At the r2SCAN+rVV10 level, Fr2CaAt4 in I4/mmm shows an electron effective mass of 0.26 electron masses.

According to DFT-r2SCAN, La2Zn15In2 in R-3m has an absorption of a small sphere in water (400 to 700 nm) of 8.6 μm²/μm³ and an absorption of a small sphere in water (700 to 1350 nm) of 2.9 μm²/μm³.